DFT results

Formula; Symmetry; Functional; Remark; Formation energy [eV per atom]
ordered Hf2.5Zr0.5C; C2, No. 5; BEEF-vdW; doubtful: it includes the strain energy of another functional's geometry; -0.4